First-principles data

crystal, space group, theory, enthalpy of formation [eV/atom]
AlVO4, Cmcm, PBEsol, -2.7
WPt4, I4/m, PET-MAD-S 1.6 (machine-learned potential), -0.3